Simulation summary

According to HSE06, nitrogen substituting for oxygen in MgPdPt$_{2}$O$_{6}$ in Cmmm, orthorhombic (site 8p at 0.21 0.37 0) has a transition level above valence band (0/-1) of 1.17 eV and a transition level below conduction band (0/-1) of 1.00 eV.